formula  space group  functional  remark  formation energy per atom [eV/atom]
Nb2GaC MAX phase  P63/mmc, hexagonal  DFT (PBEsol)  -  -0.62
KCuP  P63/mmc, hexagonal  rSCAN  doubtful: it includes the strain energy of another functional's geometry  -0.30
SnGeSSe  R3m  PET-OMat-S (machine-learned potential)  -  -0.32
layered perovskite K2MgF4  -  optB88-vdW  -  -3.59
TiWAl6  Cmmm, orthorhombic  DFT (PBEsol)  -  -0.30
HfTi3N4  P-6m2  r2SCAN meta-GGA  -  -1.80
CuRu3  P4/mmm, tetragonal  SevenNet-l3i5 (machine-learned potential)  -  0.17
ordered AlAs0.25Sb0.75  P-4m2, tetragonal  DFT (PBEsol)  -  -0.17
ZrNbCN  I41md  DFT (PBEsol)  -  -1.20
Heusler ScAu2In  -  PET-OMAD-S (machine-learned potential)  -  -0.66
Ca4SO3  Pm-3m, cubic  revPBE+D3(BJ)  -  -2.68
HfZrCN  P3m1, trigonal  SevenNet-l3i5 (machine-learned potential)  -  -1.26
HgBe2P2  P-3m1  DFT (PBEsol)  -  -0.02
ScIn2GaN4  R-3m, rhombohedral  DFT (PBEsol)  -  -0.46
TiTaNb2C4  P4/mmm, tetragonal  DFT (PBEsol)  -  -0.75
ScAgSn  F-43m  r2SCAN meta-GGA  -  -0.49